{"compound": "IrPdGe₂", "space_group": "No. 26", "method": "r²SCAN", "nearest-neighbour Ir–Ge distance [Å]": 2.47, "nearest-neighbour Pd–Ge distance [Å]": 2.48}